Simulation summary

Tc at the Hf position in monoclinic hafnium(IV) oxide (charge -2, spin 1/2, about C1 symmetry, nucleus: Hf with 7 O at 2.00 to 2.25 Å, 3.28 Å from the atom with the most spin) was studied in PBEsol on HSE06 geometries (remark: hardly checked against measurements for such a metal; the isotropic part lacks core polarization), where its ¹⁷⁷Hf Fermi contact hyperfine interaction equals 8.33 MHz and its axial part (A∥ − A_iso)/2 of the ¹⁷⁷Hf hyperfine tensor equals 0.38 MHz.